According to DFT-HSE06, gallium-site indium (8-fold site) in Mg-Ni-Ga compound MgNi4Ga3 [No. 166] (1 in 12) has a density of states N(E) averaged over approximately E_F ± 0.4 eV of 0.295 states/eV per atom.
According to DFT-r2SCAN, Co substituting for Zn (6-fold site) in Ti3Zn3N [Fd-3m] (1 in 12) has a density of states N(E) averaged over approximately E_F ± 0.4 eV of 0.691 states/eV per atom.
According to DFT-HSE06, the neutral tantalum vacancy in TaTi3C4 (tantalum titanium carbide) [No. 65] (48-atom cell) has a density of states N(E) averaged over approximately E_F ± 0.4 eV of 0.164 states/eV per atom.
At the DFT (LDA) level, aluminum-site indium in La-Pd-Al compound LaPd2Al3 [No. 191] (16.7% In) shows a density of states N(E) averaged over approximately E_F ± 0.4 eV of 0.482 states/eV per atom.
At the r2SCAN+SOC level, TaNi5 [Cmmm] shows a density of states N(E) averaged over approximately E_F ± 0.4 eV of 0.872 states/eV per atom.
According to r2SCAN+D3(BJ)+SOC, tin-site silicon in Ti-Sn compound Ti2Sn [No. 194] (1 in 12) has a density of states N(E) averaged over approximately E_F ± 0.4 eV of 0.748 states/eV per atom.
According to WC, calcium-site strontium (11-fold site) in Ca2AuGe2 (calcium gold germanide) [No. 12] (1 in 12) has a density of states N(E) averaged over approximately E_F ± 0.4 eV of 0.301 states/eV per atom.
According to HISS, the Nb-W-Co compound NbWCo6 [No. 187] has a density of states N(E) averaged over approximately E_F ± 0.4 eV of 0.410 states/eV per atom.
According to DFT-r2SCAN, a neutral boron interstitial in Np-Al compound NpAl3 [No. 221] (32-atom cell) (remark: not the ground state) has a density of states N(E) averaged over approximately E_F ± 0.4 eV of 0.611 states/eV per atom, a near-E_F spin polarization of 31.31 %, a M_tot per cell of 30.52 μB and a maximum local spin moment of 3.619 μB.
At the rev-vdW-DF2 level, TiHf2PtSe8 (titanium hafnium platinum selenide) [No. 10] shows a density of states N(E) averaged over approximately E_F ± 0.4 eV of 0.267 states/eV per atom.
According to DFT-PBEsol, the neutral scandium vacancy (next to 1 Cu, 4 Ir, 3 Mg and 6 Sc) in Mg-Sc-Ir-Cu compound MgSc4Ir2Cu [No. 166] (32-atom cell) has a density of states N(E) averaged over approximately E_F ± 0.4 eV of 0.679 states/eV per atom.
According to DFT-PBEsol, a neutral oxygen interstitial in Hf2GaN (hafnium gallium nitride) [No. 194] (32-atom cell) has a density of states N(E) averaged over approximately E_F ± 0.4 eV of 0.297 states/eV per atom.